VTiNbS₆ in Cm, -2.25% axial strain in the [010] direction by r²SCAN+D3(BJ) → maximum local spin moment 1.216 Bohr magnetons
PuO₂ in I4₁/amd by PBEsol+SOC → maximum local spin moment 3.807 Bohr magnetons, maximum absolute m_orb over all atomic sites 2.398 Bohr magnetons
MoTlOCl4 in C2, +3% uniaxial strain along [001] by rev-vdW-DF2 → maximum local spin moment 0.773 Bohr magnetons, total energy per atom referenced to zero strain 1.695 meV per atom, uniaxial stress (+ tensile, − compressive) 0.842 GPa
PbVO₃ in P2₁/m, opposite spins on successive (010) layers by TM → maximum local spin moment 0.927 Bohr magnetons